Calculated properties

With r2SCAN+rVV10, we obtain for monoclinic Tl2IrBr2F4 [C2/m, monoclinic] a nearest neighbours (Ir–F) of 1.94 Å, a nearest neighbours (Ir–Br) of 2.48 Å and a nearest neighbours (Tl–F) of 2.84 Å. With r2SCAN, we obtain for monoclinic Ni2PdCu5 [C2/m, monoclinic] a field gradient Vzz (Ni) of -0.96 ×10²¹ V/m², a field gradient's asymmetry (Ni) of 0.43, a quadrupole coupling size (Ni) of 3.75 MHz, a highest NQR line (Ni) of 1.93 MHz, a field gradient Vzz (Pd) of 1.12 ×10²¹ V/m² and a field gradient's asymmetry (Pd) of 0.55. Calculations on rhombohedral Au2ZnSb [R-3m, rhombohedral] with r2SCAN yield a resistivity times mean free path along worst axis of 9.81 ×10⁻¹⁶ Ω m². Calculations on orthorhombic Sr2Ga2O5 [Pbca, orthorhombic] with r2SCAN yield a shear modulus of 44.9 GPa, a Young's modulus of 113 GPa, a Poisson ratio of 0.26, a density of 5.08 g/cm³, a hydrostatic bulk modulus of 78.8 GPa and a universal anisotropy index of 0.52. With r2SCAN+rVV10, we obtain for orthorhombic TlAcCl4 [Pnma, orthorhombic] a nearest neighbours (Ac–Cl) of 2.98 Å and a nearest neighbours (Tl–Cl) of 3.10 Å. Calculations on trigonal FeRh2 [P-3m1, trigonal] with r2SCAN yield a net magnetic moment of 0.00 μB per atom. Calculations on monoclinic Ca2NpVO6 [P21/c, monoclinic] with r2SCAN yield an energy above hull of 79 meV/atom, a cohesive energy of 6.21 eV/atom, a density of 6.11 g/cm³ and a formation energy with spin-orbit coupling of -3.198 eV/atom. With r2SCAN, we obtain for Ni8Pd6Cu [P-1] a states at the Fermi level of 0.87 per eV per atom. With r2SCAN+rVV10, we obtain for RbPaH2Cl8 [P-1] an electron density of states mass of 31 m_e, an effective density of conduction states at 300 K of 4.3e+21 per cm³, a distance to the next conduction band of 0.26 eV, a hole mass of 4.6 m_e, a hole density of states mass of 6.9 m_e and an effective density of valence states at 300 K of 4.6e+20 per cm³. Calculations on monoclinic Ba5PtN [C2/c, monoclinic] with r2SCAN yield a plasma frequency of 1.23 eV, a rms Fermi velocity of 2.40 ×10⁵ m/s, a resistivity times mean free path of 82.0 ×10⁻¹⁶ Ω m², a lowest plasma frequency of 1.06 eV, a highest plasma frequency of 1.37 eV and a resistivity times mean free path along best axis of 68.9 ×10⁻¹⁶ Ω m². With r2SCAN+U+rVV10, we obtain for tetragonal CuFeBr4 [I-4, tetragonal] an energy above hull of 70 meV/atom and a density of 4.38 g/cm³. Calculations on cubic ZrIr2Zn [Fm-3m, cubic] with r2SCAN yield a formation energy of -0.73 eV per atom. Calculations on K3BiO4 [P-1] with r2SCAN yield an elastic constant (C44) of 20.3 GPa, an elastic constant (C55) of 13.7 GPa, an elastic constant (C66) of 21.7 GPa, an elastic constant (C14) of -2.5 GPa, an elastic constant (C15) of 8.6 GPa and an elastic constant (C16) of 0.8 GPa. With r2SCAN+rVV10, we obtain for monoclinic Li3ScI6 [C2, monoclinic] a hole mass (along b) of 1.2 m_e, a hole mass (at 7° from a) of 1.3 m_e and a hole mass (at 7° from the normal to the ab plane) of 1.6 m_e. Calculations on orthorhombic YMg4Cu [Pmma, orthorhombic] with r2SCAN yield a unscreened plasma energy of free electrons of 3.99 eV, a least unscreened plasma energy over polarisations of 3.15 eV, a lowest plasmon of 11.15 eV, a plasmonic quality −ε1/ε2 at 633 nm of 0.86, a sunlight absorbed by an opaque piece of 28 % and a daylight through a 10 nm film of 25 %. With r2SCAN+rVV10, we obtain for orthorhombic C6H6N4NiS2 [P212121, orthorhombic] an electron density of states mass of 13 m_e, an effective density of conduction states at 300 K of 1.2e+21 per cm³, a distance to the next conduction band of its spin of 0.00 eV, a distance to the conduction bottom of the other spin of 2.06 eV, a hole mass of 10 m_e and a hole density of states mass of 7.2 m_e. With r2SCAN, we obtain for trigonal Sr2CuZnO2Se2 [P3m1, trigonal] a mean Bader basin volume (Sr) of 18.3 Å³, a mean Bader basin volume (Cu) of 14.1 Å³, a mean Bader basin volume (Zn) of 13.7 Å³, a mean Bader basin volume (O) of 17.5 Å³ and a mean Bader basin volume (Se) of 31.3 Å³. With r2SCAN, we obtain for rhombohedral SrRu(BO3)2 [R-3, rhombohedral] a largest spin moment within a sphere of 1.15 μB. With r2SCAN, we obtain for BaGa4O7 [Pmn21] a shear modulus of 27.2 GPa, a Young's modulus of 67.0 GPa, a Poisson ratio of 0.23, a density of 5.13 g/cm³, a hydrostatic bulk modulus of 41.5 GPa and a universal anisotropy index of 0.22. Calculations on cubic Ta6IrSb [Pm-3, cubic] with r2SCAN yield a colour CIELAB (L*) of 83, a colour CIELAB (a*) of 1, a colour CIELAB (b*) of 6 and a colour CIELAB (C*) of 6. Calculations on orthorhombic La2AlSn [Amm2, orthorhombic] with r2SCAN yield a states at the Fermi level per eV per atom of its element (La 5d) of 0.70, a states at the Fermi level per eV per atom of its element (La 4f) of 0.047, a states at the Fermi level per eV per atom of its element (Al 3p) of 0.21, a states at the Fermi level per eV per atom of its element (Sn 5s) of 0.008 and a states at the Fermi level per eV per atom of its element (Sn 5p) of 0.11. With r2SCAN+U, we obtain for monoclinic NH5VSe2O7 [P21/m, monoclinic] a quadrupole coupling size (V) of 9.36 MHz, a highest NQR line (V) of 2.00 MHz, a field gradient Vzz (Se) of -35.7 ×10²¹ V/m² and a field gradient's asymmetry (Se) of 0.06. With r2SCAN+rVV10, we obtain for monoclinic CrNb2Te6 [C2/m, monoclinic] a mean Bader basin volume (Cr) of 12.0 Å³, a mean Bader basin volume (Nb) of 15.6 Å³ and a mean Bader basin volume (Te) of 33.2 Å³. Calculations on La5CuBi3 [P63/mcm] with r2SCAN+rVV10 yield a mean Bader charge (La) of 1.19 e, a mean Bader charge (Cu) of -1.09 e and a mean Bader charge (Bi) of -1.61 e.